With PBEsol+DMFT at 600 K with a fixed double counting, we obtain for AuMn₃ in P6₃/mmc, #194 (double counting: fixed, kelvin: 600) a magnetic-ion character at the poorer band edge in DMFT, set to 0 if gapless or if a wide band determines the gap of 0.00 % and an average long-lived magnetic moment of the Mn atoms from DMFT of 3.70 μ_B.
With DFT (LDA), we obtain for HPTh in P6₃/mmc, #194 a shear modulus G of 79 GPa and a tensile modulus of 196 GPa.
With DFT (r2SCAN), we obtain for B₄Fe₁₁Ho₃ in P6/mmm, #191 (remark: 4f moments left out; the magnetic order is undecided) a largest atomic magnetic moment of 2.82 μ_B, a saturation magnetization of 0.64 T, an abs((N_↑ − N_↓)/(N_↑ + N_↓)) at EF of 44 % and an E(lowest non-FM order) − E(FM) of -18 meV per magnetic atom.
With DFT (r2SCAN), we obtain for Al₈Cu₂₃Hf in Fm-3m, #225 a V/N of 13 Å³ per atom.
Calculations on BaTh2P2Se2 in I-4 with r2SCAN+rVV10 yield a formation energy from the elements of -1.8 eV atom⁻¹.
Calculations on Ir2FeAl in P4/mmm with DFT (r2SCAN) yield a B0 of 253 GPa.
Calculations on B₃Fe₅Mn in C222, #21 with DFT (r2SCAN) yield a V/N of 9 Å³ per atom.
Calculations on SrGaSn5 in P3m1 with DFT (r2SCAN) yield a magnetic moment per atom of 0.0 Bohr magnetons per atom.
With DFT (r2SCAN), we obtain for BCTh₂ in Cmcm, #63 a V/N of 19 Å³ per atom.
With DFT (r2SCAN), we obtain for Mn3InAl5 in Amm2 a magnetic moment per atom of 0.1 Bohr magnetons per atom.
With DFT (r2SCAN), we obtain for OZr₃ in P6₃/mmc, #194 a magnetic moment per atom of 0.0 Bohr magnetons per atom.
Calculations on Au₂F₃Ta in P1, #1 with DFT (r2SCAN) yield a crystallographic density Dx of 11.02 g/cc, an energy above the convex hull of competing phases of 62 meV/atom, a cohesive energy Ec of 4.95 eV atom⁻¹ and a D(EF) of 0.15 per eV per atom.